Simulation summary

(101) facet of SiO2 in the α-cristobalite phase capped with 4.9 F per nm², surface O atom (bonded to 2 Si; 1.4 Å below the surface's top heavy atom; one of 4 alike) | PBEsol ΔSCF on r²SCAN+rVV10 geometries (remark: its lab check passed, but had no case like this) | vacuum-referenced O 1s core-level binding energy calibrated against one experimental peak: 539.21 eV | XPS chemical shift of O 1s from the substrate component: 0.28 eV
amorphous Al2O3 with 7.2 OH per nm², surface O atom (bonded to 2 Al, and to Ti of the adsorbate; 1.8 Å below the adsorbate-free surface's top heavy atom) beside intact adsorbed TiBr4, coverage 0.90 per nm² | PBEsol ΔSCF on r²SCAN+rVV10 geometries (remark: its lab check passed, but had no case like this; one small patch, and a learned potential made the glass; the surface is metastable, as it has a lower form; partly dissociated, with a bond stretched by over 18%; a bond of the surface opens) | O 1s core ionization energy (relative to the vacuum level of the surface with no adsorbate, calibrated using one experimental peak): 535.56 eV | XPS chemical shift of O 1s from the substrate component: -0.48 eV
hydroxylated monoclinic HfO2(-111), with 2.3 terminal OH and 2.3 bridging OH per nm², O atom (bonded to C, and to Hf of the surface) of intact adsorbed butanal, coverage 0.76 per nm² | r²SCAN ΔSCF on r²SCAN+rVV10 geometries (remark: its lab check passed, but had no case like this; a bond of the surface opens) | O 1s core ionization energy (relative to the vacuum level of the surface with no adsorbate, calibrated using one experimental peak): 535.65 eV | XPS chemical shift of O 1s from the substrate component: 0.45 eV | initial-state part of BE(O 1s) − BE(substrate O 1s): -0.32 eV | final-state component of the O 1s CLS (referenced to the substrate line): 0.77 eV